{"compound": "BaNd2S4", "space_group": "Pnma", "method": "GW (G0W0@r²SCAN)", "remark": "4f levels left out", "calculated energy band gap [eV]": 3.04}